First-principles data

When ordered Cd0.75Zn0.25S0.5Se0.5 [P3m1, #156] is calculated with DFT-PBE, the cell length a is 4.193 angstrom, the lattice parameter c is 13.76 angstrom, the calculated density is 4.951 g/cm3 and the mean NN distance is 2.538 angstrom.